Simulation summary

Calculations on a dilute Cu solute in Na7Li (P4/mmm) with r2SCAN yield a solution enthalpy difference (at saturation minus from the element) of 0.07 eV.